First-principles data

low-cristobalite SiO₂(101) with 4.9 NH₂ per square nanometre, etch step (*O)SiF3 + Cl2(g) → *OCl + SiClF3(g) (Cl2 breaking the last Si-O back bond; once the site has reacted with 2 HF), simulation cell of 1.63 nm²
functional: HSE06-D3(BJ)//r2SCAN+rVV10
remark: r2SCAN+rVV10 missed its lab check on barriers; a lower path may exist; the surface is metastable, as it has a lower form
E(TS) − E(adsorbed reactants): 3.35 eV
relative TS energy (separated reactants = 0): 2.95 eV
ΔE‡_rev (adsorbed products → TS): 1.71 eV